t-phase (P42/nmc) ZrO$_2$ with Gd and Sc dopants on 6.25% and 6.25% of the cation sites and compensating vacancies on 3.12% of the O sublattice (zero stress, one Zr$_{28}$Gd$_2$Sc$_2$O$_{62}$ special quasirandom structure (SQS)) was studied in DFT (LDA) (remark: not checked against measurements; 4f levels left out), where its calculated band-gap energy (counting any defect levels) equals 3.88 eV.

In-doped wurtzite GaN with In on 33.3% of cation sites (Ga$_{32}$In$_{16}$N$_{48}$ SQS (one configuration), (0001) film strained biaxially by -1%, homogeneous +P to -P or reverse switching through the layered hexagonal structure) was studied in HSE06 on r2SCAN+rVV10 geometries, where its calculated band-gap energy (at the transition state) equals 2.47 eV.

In-doped wurtzite AlN with In on 8.33% of cation sites (film orientation (0001), 0% biaxial strain, Al$_{44}$In$_4$N$_{48}$ simulation cell, one quasi-random structure) was studied in HSE06 on r2SCAN+rVV10 geometries (remark: this method missed its lab check), where its calculated band-gap energy (counting any defect levels) equals 4.79 eV.

wz-GaN:Zn,Ta with 8.33% Zn and 4.17% Ta as percentages of all cation sites (zero stress, one Ga$_{42}$Zn$_4$Ta$_2$N$_{48}$ special quasirandom structure (SQS)) was studied in DFT-PBEsol (remark: the same calculation in HSE06 missed its lab check), where its calculated band-gap energy (counting any defect levels) equals 1.62 eV.